{"formula": "O vacancy with added NH near the a-Al2O3/a-InGaZnO4 interface", "case": "0.2 Å into the a-InGaZnO4 from interface 1", "xc": "DFT-r2SCAN", "remark": "one site in one model; the glass itself may hold the carrier; the passivant doesn't stay bonded at the defect; includes a wider rearrangement of the stack; an unsure charge correction; the same calculation in HSE06 missed its lab check", "(+6/+5) charge transition level above the a-InGaZnO4 VBM [eV]": 0.50}